Computed values

With r2SCAN+rVV10, we obtain for Ni3N (P6322) a density of states within about 0.4 eV of the Fermi energy of 0.645 states/eV per atom. With r²SCAN, we obtain for Ca_Mg (next to 2 Ag, 6 Au and 6 Mg) in Ag2Au2Mg3 (C2/m) (1 out of 12) a density of states within about 0.4 eV of the Fermi energy of 0.271 states/eV per atom. With GGA-PBEsol, we obtain for Ru3MnNbTa (I4/mmm) a density of states within about 0.4 eV of the Fermi energy of 0.705 states/eV per atom, an electron spin polarization in an energy window around EF of 13.95 %, a largest on-site spin moment of 3.548 Bohr magnetons and an alloy formation enthalpy from the P4/mmm parent compounds Ta2MnRu3 and Nb2MnRu3 of -0.161 meV per atom. With LDA+U, we obtain for CuPd3O (Pm-3m) a density of states within about 0.4 eV of the Fermi energy of 0.530 states/eV per atom. Calculations on Pb_Mg in Sn2Mg2Ca2Ba (R-3m) (1 out of 8) with LDA yield a density of states within about 0.4 eV of the Fermi energy of 0.330 states/eV per atom. With r²SCAN, we obtain for AlAu14Mg (P4/mmm) a density of states within about 0.4 eV of the Fermi energy of 0.306 states/eV per atom. With LDA, we obtain for B2 AlNi a density of states within about 0.4 eV of the Fermi energy of 0.406 states/eV per atom. Calculations on Cu substituting for Ni in VNi2Al (Fm-3m) (1 in 16) with GGA-PBEsol yield a density of states within about 0.4 eV of the Fermi energy of 1.029 states/eV per atom. Calculations on neutral V_In in AlInLa (P31m) (27-atom supercell) with HSE yield a density of states within about 0.4 eV of the Fermi energy of 0.498 states/eV per atom. Calculations on neutral V_Pd (site 2 of 4) in In2Pd9Y (P4/mmm) (24-atom supercell) with GGA-PBEsol yield a density of states within about 0.4 eV of the Fermi energy of 0.648 states/eV per atom. With HSE, we obtain for neutral V_Mg in MgCaBa3 (Cmcm) (30-atom supercell) a density of states within about 0.4 eV of the Fermi energy of 1.180 states/eV per atom. Calculations on ZnCo5Al3Si6 (C2/m) (middle pair) with HSE yield a density of states within about 0.4 eV of the Fermi energy of 0.163 states/eV per atom. With LDA, we obtain for Nb2CSe2 (P-3m1) a density of states within about 0.4 eV of the Fermi energy of 0.257 states/eV per atom. With SCAN+rVV10, we obtain for CuAgRuO4 (Imma) a density of states within about 0.4 eV of the Fermi energy of 0.240 states/eV per atom, an electron spin polarization in an energy window around EF of -9.54 % and a largest on-site spin moment of 1.835 Bohr magnetons. With r²SCAN, we obtain for AuCo7Fe2Ti2 (Cm) (two dopants in close proximity) (remark: doubtful) a density of states within about 0.4 eV of the Fermi energy of 0.910 states/eV per atom, an electron spin polarization in an energy window around EF of -52.01 %, a net spin magnetic moment per cell of 30.83 Bohr magnetons, a largest on-site spin moment of 3.180 Bohr magnetons and a binding energy Eb of the defect pair (negative for attraction) of -0.118 eV. With LDA, we obtain for Pt10Se15STe4 (P1) a density of states within about 0.4 eV of the Fermi energy of 0.306 states/eV per atom. Calculations on neutral V_C in TaHfC2 (R-3m) (28-atom supercell) with rev-vdW-DF2 yield a density of states within about 0.4 eV of the Fermi energy of 0.256 states/eV per atom. With GGA-PBEsol, we obtain for O_S (site 2 of 3) in Sc6SeS5 (C2/m) (1 out of 20) a density of states within about 0.4 eV of the Fermi energy of 0.522 states/eV per atom. Calculations on Sb2Ga2STe5 (Cm) with optB88-vdW yield a density of states within about 0.4 eV of the Fermi energy of 0.233 states/eV per atom. With GGA-PBEsol, we obtain for S_O in ZnIrBa2O6 (Fm-3m) (x_S = 4.17%) (remark: not the ground state; doubtful: the moment doesn't fit the electron count, so bands are partly filled on this k-mesh) a density of states within about 0.4 eV of the Fermi energy of 0.388 states/eV per atom, an electron spin polarization in an energy window around EF of 10.47 %, a net spin magnetic moment per cell of 4.969 Bohr magnetons and a largest on-site spin moment of 1.056 Bohr magnetons. With GGA-PBEsol, we obtain for Hf_Y in In5FeY (Pmmm) (1 out of 4) a density of states within about 0.4 eV of the Fermi energy of 0.474 states/eV per atom, a net spin magnetic moment per cell of 0.001 Bohr magnetons and a largest on-site spin moment of 1.747 Bohr magnetons. Calculations on Si_Ga in Ga2Sc5Te (Fmmm) (1 out of 8) with HSE yield a density of states within about 0.4 eV of the Fermi energy of 0.766 states/eV per atom. Calculations on neutral V_Sc in Pt7Sc (Fm-3m) (32-atom supercell) with r2SCAN+D3(BJ) yield a density of states within about 0.4 eV of the Fermi energy of 0.951 states/eV per atom. With r²SCAN, we obtain for Ti_Sc (site 2 of 3) in Au4PtSc5 (P4/mmm) (1 out of 20) a density of states within about 0.4 eV of the Fermi energy of 0.738 states/eV per atom. Calculations on W_Nb (next to 2 Au and 12 Nb) in Au2Nb3 (I4/mmm) (x_W = 3.7%) with r²SCAN yield a density of states within about 0.4 eV of the Fermi energy of 0.607 states/eV per atom. With r2SCAN+SOC, we obtain for Li_Mg (site 5 of 5) in YMg15 (P-6m2) (1 out of 30) a density of states within about 0.4 eV of the Fermi energy of 0.453 states/eV per atom. With HSE, we obtain for N substituting for C (next to 1 Hf, 2 Nb and 3 Ta) in Hf2Ta3Nb3C8 (C2/m) (6.25% N) a density of states within about 0.4 eV of the Fermi energy of 0.249 states/eV per atom. Calculations on neutral N_i in Sc2S (P63mc) (24-atom supercell) with HSE yield a density of states within about 0.4 eV of the Fermi energy of 0.580 states/eV per atom. With HSE, we obtain for neutral Au_Zn in ZnAuZr2 (P4/mmm) (32-atom supercell) a density of states within about 0.4 eV of the Fermi energy of 0.782 states/eV per atom. With r²SCAN, we obtain for Rh4Sn3As (Pm) a density of states within about 0.4 eV of the Fermi energy of 0.416 states/eV per atom. With r2SCAN+rVV10, we obtain for AuNi4S8 (F-43m) a density of states within about 0.4 eV of the Fermi energy of 0.507 states/eV per atom. With rev-vdW-DF2, we obtain for Al_Si (site 1 of 2) in MoTa2Si2C5 (P3m1) (1 out of 8) a density of states within about 0.4 eV of the Fermi energy of 0.401 states/eV per atom.